Calculated properties

[r2SCAN meta-GGA] tetragonal Zr2Pd2CuAgIn2 [P-4m2, No. 115]: energy below which phonons contribute half of the electrical resistivity at 77 K = 8.0 meV
[r2SCAN meta-GGA] orthorhombic Ba2IrO3 [Immm, No. 71]: energy below which phonons contribute half of the electrical resistivity at 77 K = 13 meV
[r2SCAN meta-GGA] B2 TiOs [Pm-3m]: energy below which phonons contribute half of the electrical resistivity at 77 K = 20 meV
[r2SCAN meta-GGA] Heusler ScPd2Al [Fm-3m, No. 225]: energy below which phonons contribute half of the electrical resistivity at 77 K = 7.5 meV
[r2SCAN meta-GGA] orthorhombic ZrRhSi [Pnma, No. 62]: energy below which phonons contribute half of the electrical resistivity at 77 K = 16 meV
[r2SCAN meta-GGA] monoclinic Ni3Sn4 [C2/m, No. 12]: energy below which phonons contribute half of the electrical resistivity at 77 K = 14 meV
[r2SCAN meta-GGA] cubic TiTa3C4 [Pm-3m, No. 221]: energy below which phonons contribute half of the electrical resistivity at 77 K = 14 meV
[r2SCAN meta-GGA] Pd5InSe [P4/mmm]: energy below which phonons contribute half of the electrical resistivity at 77 K = 11 meV
[r2SCAN meta-GGA] monoclinic Zr6C5O [C2/m, No. 12]: energy below which phonons contribute half of the electrical resistivity at 77 K = 22 meV
[r2SCAN meta-GGA] trigonal Hf3C2N [P-3m1, No. 164]: energy below which phonons contribute half of the electrical resistivity at 77 K = 18 meV
[r2SCAN meta-GGA] orthorhombic Sc2Pt [Pnma, No. 62]: energy below which phonons contribute half of the electrical resistivity at 77 K = 8.9 meV
[r2SCAN meta-GGA] tetragonal YScIn6 [P4/mmm, No. 123]: energy below which phonons contribute half of the electrical resistivity at 77 K = 11 meV
[r2SCAN meta-GGA] tetragonal LaNi2GeAs [P4/nmm, No. 129]: energy below which phonons contribute half of the electrical resistivity at 77 K = 9.8 meV
[r2SCAN meta-GGA] NbMo5 [Cmmm]: energy below which phonons contribute half of the electrical resistivity at 77 K = 23 meV
[r2SCAN meta-GGA] A15 V3Rh: energy below which phonons contribute half of the electrical resistivity at 77 K = 22 meV
[r2SCAN meta-GGA] hexagonal Pd6Sn2As [P-62m, No. 189]: energy below which phonons contribute half of the electrical resistivity at 77 K = 7.0 meV
[PBEsol + SOC] orthorhombic Ca2Ir2Cu [Immm, No. 71]: energy below which phonons contribute half of the electrical resistivity at 77 K = 11 meV
[PBEsol + SOC] Ni2AuSn4 [R-3m]: energy below which phonons contribute half of the electrical resistivity at 77 K = 11 meV
[PBEsol + SOC] B2 ScIr: energy below which phonons contribute half of the electrical resistivity at 77 K = 12 meV
[r2SCAN meta-GGA] hexagonal TbZnSn [P6_3/mmc, No. 194]: energy below which phonons contribute half of the electrical resistivity at 77 K = 13 meV
[r2SCAN meta-GGA] L12 TiAl3 [Pm-3m, No. 221]: energy below which phonons contribute half of the electrical resistivity at 77 K = 24 meV
[r2SCAN meta-GGA] Mg4Ir2GeSi [P-6m2]: energy below which phonons contribute half of the electrical resistivity at 77 K = 12 meV
[r2SCAN meta-GGA] tetragonal SrRhGe3 [I4mm, No. 107]: energy below which phonons contribute half of the electrical resistivity at 77 K = 13 meV
[r2SCAN meta-GGA] B2 LaMg: energy below which phonons contribute half of the electrical resistivity at 77 K = 7.7 meV
[r2SCAN meta-GGA] orthorhombic ordered BaMg2.5Zn2.5 [Pmmm, No. 47]: energy below which phonons contribute half of the electrical resistivity at 77 K = 9.2 meV
[PBEsol + SOC] orthorhombic TaW3 [Immm, No. 71]: energy below which phonons contribute half of the electrical resistivity at 77 K = 19 meV
[r2SCAN meta-GGA] B2 LaTl: energy below which phonons contribute half of the electrical resistivity at 77 K = 4.3 meV
[r2SCAN meta-GGA] cubic ZrPtCu4 [F-43m, No. 216]: energy below which phonons contribute half of the electrical resistivity at 77 K = 13 meV
[r2SCAN meta-GGA] Y2Ga6Al [P-3m1]: energy below which phonons contribute half of the electrical resistivity at 77 K = 12 meV
[r2SCAN meta-GGA] tetragonal BaAuSn3 [I4mm, No. 107]: energy below which phonons contribute half of the electrical resistivity at 77 K = 7.8 meV
[r2SCAN meta-GGA] Sc3As2S [P-3m1]: energy below which phonons contribute half of the electrical resistivity at 77 K = 22 meV
[PBEsol + SOC] tetragonal SrIrGe3 [I4mm, No. 107]: energy below which phonons contribute half of the electrical resistivity at 77 K = 12 meV